DFT results

crystal, theory, remark, "ΔH‡ (298 K, singlet path, vs. separated reactants) [kJ/mol]"
gas-phase proton-transfer ligand exchange between SiF2(CH3)(N(CH3)2) and HF forming SiF3N(CH3)2 + CH4, PBE0-D3(BJ)//ωB97X-D3(BJ), the same calculation in ωB97M-V missed its lab check on activation energies, 120.8